Pa-3 PdAs2(110) on Ia-3 In2O3(110) | r2SCAN+rVV10 with HSE06 band edges (remark: this method failed a lab check: a barrier's change between two metals on one substrate) | electron barrier: -0.133 eV | hole barrier: 2.74 eV
Al0.125Ga0.875As0.625Sb0.375/Al0.1875In0.8125As heterojunction on a (001) InP substrate | HSE06 with spin–orbit coupling | electron barrier from the first layer into the second: -0.381 eV | hole barrier from the first layer into the second: 0.323 eV | theoretical first layer's gap: 0.809 eV | theoretical second layer's gap: 0.751 eV
C2/c SrAl4O7(001) on Imma Zn2SnO4(100) [spinel (110)] | r2SCAN+rVV10 | work of separation: 1.84 J/m² | shortest distance across: 1.74 Å | interface dipole: -0.270 eV
cubic PbTe (100)/cubic CdO (100) stack | r2SCAN+rVV10 with HSE06 band edges | valence offset (film less substrate): 1.28 eV | conduction offset (film less substrate): 0.790 eV
NH4NaLi2Lu3Be2F17 (space group P31c) | r2SCAN | magnetic moment: 0.00 μB per atom
P6/mmm NbAu2(10-11) on Pmc21 AlGaN2(010) [wurtzite (10-10)] | r2SCAN+rVV10 with HSE06 band edges (remark: this method failed a lab check: a barrier's change between two metals on one substrate) | electron barrier: 1.98 eV | hole barrier: 2.41 eV
hexagonal InN (10-10)/orthorhombic InVO4 (011) stack | r2SCAN+rVV10 with HSE06 band edges | valence offset (film less substrate): 3.07 eV | conduction offset (film less substrate): -0.895 eV
CaSi contact to Ge (001) | r2SCAN | interface energy: -0.0165 J/m²